First-principles data

r2SCAN-D4//ωB97X-D3(BJ) predicts that the gas-phase dissociative electron attachment e⁻ + Cu(acac)(CO) → Cu(acac)⁻ + CO (acac: acetylacetonato) (remark: not checked against measurements) has a minimum energy thermochemically required for the reaction at 0 K of 1.56 eV.

ωB97M-V//ωB97X-D3(BJ) gives the gas-phase dissociative ionization e⁻ + CF3CH=CF2 → CF2=CH + CF3⁺ + 2 e⁻ (parent molecule: 1,1,3,3,3-pentafluoropropene) a minimum energy thermochemically required for the reaction at 0 K of 13.75 eV.

B2GP-PLYP-D3(BJ)//ωB97X-D3(BJ) gives dissociative electron capture by Co(OH) in the gas phase to form Co⁻ and OH (remark: not checked against measurements) a minimum energy thermochemically required for the reaction at 0 K of 2.28 eV.

PBE0-D3(BJ)//ωB97X-D3(BJ) predicts that dissociative ionization of gaseous SiCl(NH2) into Si(NH2) + Cl⁺ + 2 e⁻ by electron impact (remark: not checked against measurements) has a minimum energy thermochemically required for the reaction at 0 K of 17.43 eV.

PBE0-D3(BJ)//ωB97X-D3(BJ) predicts that the gas-phase DEA reaction AgCl(N2) + e⁻ → Ag(N2)⁻ + Cl (remark: not checked against measurements) has a minimum energy thermochemically required for the reaction at 0 K of 2.49 eV.

ωB97M-V//ωB97X-D3(BJ) gives the gas-phase dissociative electron attachment e⁻ + SiH(NMe2)2 → SiH(NMe2)⁻ + NMe2 (remark: not checked against measurements) a minimum energy thermochemically required for the reaction at 0 K of 2.08 eV.

CCSD(T)//ωB97X-D3(BJ) gives dissociative attachment (e + Rh(OH) → OH⁻ + Rh, gas phase) (remark: not checked against measurements; a ground state's spin is unsure; an atom's spin-orbit lowering may be too small) a minimum energy thermochemically required for the reaction at 0 K of 1.24 eV.

ωB97M-V//ωB97X-D3(BJ) gives the CHF2CF2CHF + F⁻ channel of DEA to gaseous CHF2CF2CHF2 (parent molecule: 1,1,2,2,3,3-hexafluoropropane) (remark: not checked against measurements) a minimum energy thermochemically required for the reaction at 0 K of 1.67 eV.

CCSD(T)//ωB97X-D3(BJ) gives the gas-phase dissociative ionization e⁻ + B(OMe) → B + OCH3⁺ (rearranged) + 2 e⁻ (remark: not checked against measurements) a minimum energy thermochemically required for the reaction at 0 K of 13.35 eV.

ωB97M-V//ωB97X-D3(BJ) predicts that the BHBr + H⁻ channel of DEA to gaseous BH2Br (remark: not checked against measurements) has a minimum energy thermochemically required for the reaction at 0 K of 3.72 eV.

PBE0-D3(BJ)//ωB97X-D3(BJ) predicts that the gas-phase dissociative electron attachment e⁻ + C6H5Br → Ph + Br⁻ (parent molecule: bromobenzene) (remark: not checked against measurements) has a minimum energy thermochemically required for the reaction at 0 K of 0.22 eV.

r2SCAN-D4//ωB97X-D3(BJ) predicts that the gas-phase dissociative ionization e⁻ + Mg(thd) → Mg⁺ + thd + 2 e⁻ (thd: 2,2,6,6-tetramethyl-3,5-heptanedionato) (remark: not checked against measurements) has a minimum energy thermochemically required for the reaction at 0 K of 11.01 eV.

B2GP-PLYP-D3(BJ)//ωB97X-D3(BJ) gives the gas-phase dissociative ionization e⁻ + PH(NHMe)2 → PH(NHMe) + NHMe⁺ (rearranged) + 2 e⁻ (remark: not checked against measurements) a minimum energy thermochemically required for the reaction at 0 K of 9.03 eV.

PBE0-D3(BJ)//ωB97X-D3(BJ) predicts that the gas-phase DEA reaction GaClI + e⁻ → GaI⁻ + Cl (remark: not checked against measurements) has a minimum energy thermochemically required for the reaction at 0 K of 1.72 eV.

ωB97M-V//ωB97X-D3(BJ) gives the gas-phase dissociative ionization e⁻ + RuCp(allyl)(CO) → Ru(allyl)(CO) + Cp⁺ + 2 e⁻ (remark: not checked against measurements) a minimum energy thermochemically required for the reaction at 0 K of 12.60 eV.

CCSD(T)//ωB97X-D3(BJ) gives the gas-phase dissociative ionization e⁻ + InMe2(SiH3) → InMe(SiH3) + CH3⁺ + 2 e⁻ (remark: not checked against measurements) a minimum energy thermochemically required for the reaction at 0 K of 12.48 eV.

r2SCAN-D4//ωB97X-D3(BJ) gives dissociative attachment (e + Al(CF3) → CF3⁻ + Al, gas phase) (remark: not checked against measurements) a minimum energy thermochemically required for the reaction at 0 K of 1.27 eV.

B2GP-PLYP-D3(BJ)//ωB97X-D3(BJ) gives the gas-phase dissociative ionization e⁻ + Htriaz → (CH3)2CHNNNH + iPr⁺ + 2 e⁻ (parent molecule: 1,3-diisopropyltriazene) (remark: this method's mean absolute error is over its lab check's limit) a minimum energy thermochemically required for the reaction at 0 K of 10.63 eV.

r2SCAN-D4//ωB97X-D3(BJ) predicts that dissociative ionization of gaseous HfF2(NH2) into HfF(NH2) + F⁺ + 2 e⁻ by electron impact (remark: not checked against measurements; the spin-orbit correction may lower a closed shell slightly too much) has a minimum energy thermochemically required for the reaction at 0 K of 24.55 eV.

CCSD(T)//ωB97X-D3(BJ) predicts that the gas-phase dissociative ionization e⁻ + MoO2MeCl → Mo(O)MeCl + O⁺ + 2 e⁻ (remark: not checked against measurements; a large triples correction) has a minimum energy thermochemically required for the reaction at 0 K of 20.03 eV.

ωB97M-V//ωB97X-D3(BJ) predicts that the gas-phase dissociative ionization e⁻ + RhOCl2 → RhOCl⁺ + Cl + 2 e⁻ (remark: not checked against measurements; a ground state's spin is unsure) has a minimum energy thermochemically required for the reaction at 0 K of 12.68 eV.

ωB97M-V//ωB97X-D3(BJ) predicts that the gas-phase dissociative ionization e⁻ + GeCl2(OMe) → GeCl2 + OCH3⁺ (rearranged) + 2 e⁻ (remark: not checked against measurements) has a minimum energy thermochemically required for the reaction at 0 K of 8.76 eV.

PBE0-D3(BJ)//ωB97X-D3(BJ) predicts that the gas-phase dissociative ionization e⁻ + SiMe(OH)3 → Si(OH)3 + CH3⁺ + 2 e⁻ (remark: not checked against measurements) has a minimum energy thermochemically required for the reaction at 0 K of 13.98 eV.

r2SCAN-D4//ωB97X-D3(BJ) gives dissociative ionization of gaseous NbH4 into NbH3 + H⁺ + 2 e⁻ by electron impact (remark: not checked against measurements; a structure keeps a stray imaginary mode) a minimum energy thermochemically required for the reaction at 0 K of 16.30 eV.